DFT results

Calculations on FeB-type MnB (Pnma) (no spin) with PBEsol (remark: doubtful: it includes the strain energy of another functional's geometry) yield an energy referenced to the solution from a ferromagnetic initial guess of 139.8 meV per Mn atom.

Calculations on hexagonal MnP2O7 (P63/m) (opposite spins on successive (0001) layers) with LDA (remark: doubtful: it includes the strain energy of another functional's geometry) yield an energy referenced to the solution from a ferromagnetic initial guess of 0.38 meV per Mn atom.

With PBE, we obtain for MnGa2S4 (I-4) (spins alternating (101) planes) (remark: doubtful: it includes the strain energy of another functional's geometry) an energy referenced to the solution from a ferromagnetic initial guess of -11.30 meV per Mn atom.

Calculations on tetragonal CaMn2Pb2 (I4/mmm) (opposite spins on successive (110) layers) with r2SCAN+rVV10 (remark: doubtful: it includes the strain energy of another functional's geometry) yield an energy referenced to the solution from a ferromagnetic initial guess of -2.62 meV per Mn atom.